Simulation summary

1. Pb5CdTe6 in C2/m: DFT (PBE) shortest bond length from Cd to its first coordination sphere 3.118 Å, longest Cd–X distance (X = first-shell neighbor) 3.134 Å
2. magnesium cadmium zinc sulfide MgCd2ZnS4 in Pm: DFT (PBEsol) shortest bond length from Cd to its first coordination sphere 2.493 Å, longest Cd–X distance (X = first-shell neighbor) 2.519 Å
3. Mg3Cd4SeTe6 in Cm: DFT (PBEsol) shortest bond length from Cd to its first coordination sphere 2.645 Å, longest Cd–X distance (X = first-shell neighbor) 2.805 Å
4. cadmium manganese telluride CdMnTe2 in Cm: DFT (PBEsol) shortest bond length from Cd to its first coordination sphere 2.780 Å, longest Cd–X distance (X = first-shell neighbor) 2.801 Å
5. MgCd2ZnO4 in Pm: DFT (PBEsol) shortest bond length from Cd to its first coordination sphere 2.182 Å, longest Cd–X distance (X = first-shell neighbor) 2.239 Å
6. MgCd2CoO4 in Cm: DFT (PBEsol) shortest bond length from Cd to its first coordination sphere 2.148 Å, longest Cd–X distance (X = first-shell neighbor) 2.247 Å
7. cadmium zinc oxide CdZn3O4 in Cm: DFT (PBEsol) shortest bond length from Cd to its first coordination sphere 2.150 Å, longest Cd–X distance (X = first-shell neighbor) 2.193 Å
8. cadmium zinc oxide CdZn5O6 in Cm: DFT (PBE) shortest bond length from Cd to its first coordination sphere 2.175 Å, longest Cd–X distance (X = first-shell neighbor) 2.227 Å
9. Cd2SSe in C2/m: DFT (PBE) shortest bond length from Cd to its first coordination sphere 2.680 Å, longest Cd–X distance (X = first-shell neighbor) 3.036 Å
10. Cd2Mn2SeTe3 in Cm: DFT (PBEsol) shortest bond length from Cd to its first coordination sphere 2.647 Å, longest Cd–X distance (X = first-shell neighbor) 2.802 Å
11. MgCdZn2Si2O8 in C2: r2SCAN meta-GGA shortest bond length from Cd to its first coordination sphere 2.136 Å, longest Cd–X distance (X = first-shell neighbor) 2.151 Å
12. CdPTe3 in C2/m: PBE+D3(BJ) shortest bond length from Cd to its first coordination sphere 2.993 Å, longest Cd–X distance (X = first-shell neighbor) 3.010 Å
13. Cd4S2SeTe in Cm: DFT (PBEsol) shortest bond length from Cd to its first coordination sphere 2.537 Å, longest Cd–X distance (X = first-shell neighbor) 2.767 Å
14. magnesium cadmium oxide Mg3CdO4 in Cm: DFT (PBEsol) shortest bond length from Cd to its first coordination sphere 2.146 Å, longest Cd–X distance (X = first-shell neighbor) 2.274 Å
15. cadmium manganese sulfide CdMnS2 in C2/m: DFT (PBE) shortest bond length from Cd to its first coordination sphere 2.752 Å, longest Cd–X distance (X = first-shell neighbor) 2.757 Å
16. lanthanum cadmium tin oxide La2CdSnO6 in P2_1/c: DFT (PBEsol) shortest bond length from Cd to its first coordination sphere 2.185 Å, longest Cd–X distance (X = first-shell neighbor) 2.396 Å